Within GFN1-xTB (tight binding), CoNiSi2 in Pmn21 (-1% biaxial strain in the (001) plane) is found to have an energy relative to the unstrained cell of 1.393 meV/atom and a mean in-plane stress, positive in tension of -2.100 GPa.

Within PBEsol, WN₂ (tungsten dinitride) in Fd-3m (+3% [001] uniaxial strain) is found to have an energy relative to the unstrained cell of 4.243 meV/atom and a uniaxial stress, positive in tension of 1.846 GPa.

ZrW₃TiC₅ in R3m ((0001) plane strained biaxially by -1.2%) was studied in PBEsol (remark: doubtful), where its energy relative to the unstrained cell equals 4.992 meV/atom.

Within PET-OMat-S (machine-learned potential), PbFe₂SnO₆ in R3 (shear strain of +4.5% between the [1-100] and [11-20] directions) is found to have an energy relative to the unstrained cell of 4.920 meV/atom and a shear stress of 2.774 GPa.

MgCdZn₄O₆ in Cm (-0.8% [010] uniaxial strain) was studied in SevenNet-l3i5+D3(BJ) (machine-learned potential), where its energy relative to the unstrained cell equals 0.249 meV/atom and its uniaxial stress, positive in tension equals -0.783 GPa.

Within rigid-ion Morse (force field), MgZn2O3 in Imm2 (+2% uniaxial strain along [010], other dimensions held) is found to have an energy relative to the unstrained cell of 3.027 meV/atom and a uniaxial stress, positive in tension of 4.053 GPa.

cubic CsPbBr3 in Pm-3m (-1% uniaxial strain along [110]) was studied in PBEsol, where its energy relative to the unstrained cell equals 0.200 meV/atom and its uniaxial stress, positive in tension equals -0.138 GPa.

Within LDA, NaSbTe₂ in R-3m (+2.4% [0001] uniaxial strain) is found to have an energy relative to the unstrained cell of 1.614 meV/atom and a uniaxial stress, positive in tension of 0.778 GPa.

C₃Si₂ in R3m (under biaxial strain of -3% in the (11-20) plane, other dimensions fixed) was studied in LDA, where its energy relative to the unstrained cell equals 35.43 meV/atom and its mean in-plane stress, positive in tension equals -21.38 GPa.

SiGe₃O₈ in Immm ((001) plane strained biaxially by -1.5%) was studied in rigid-ion Morse (force field), where its energy relative to the unstrained cell equals 8.876 meV/atom and its mean in-plane stress, positive in tension equals -10.67 GPa.

Within SevenNet-0 (machine-learned potential), Cr2Se3 in R-3 (+2.25% uniaxial strain along [0001]) is found to have an energy relative to the unstrained cell of 1.829 meV/atom and a uniaxial stress, positive in tension of 1.288 GPa.

Sn₅SbAs₆ in Cm ((100) plane strained biaxially by +1%) was studied in vdW-DF-cx (remark: doubtful: it includes the strain energy of another functional's geometry), where its energy relative to the unstrained cell equals 4.887 meV/atom.